PBEsol gives BaZrO2 (R3m) (-3% uniaxial strain along [0001], other dimensions held) an avg. Fermi velocity v<sub>F</sub> of 1.869 10⁵ m/s.

revPBE+D3 predicts that trigonal AlCu<sub>2</sub>InO<sub>4</sub> (P-31m) has a harmonic average of the effective mass of holes over crystal directions of 3.436 mₑ.

PBE gives tetragonal CoFe<sub>2</sub>Pt (P4/mmm) (on the lattice of RuFe2Pt) a calculated E<sub>g</sub> of 0.0 eV.

r2SCAN predicts that trigonal NTiW (P31m) (+2.4% biaxial strain in the (0001) plane) has a near-Fermi-level density of states (DOS, window half-width ≈ 0.2 eV) of 0.441 states/eV per atom.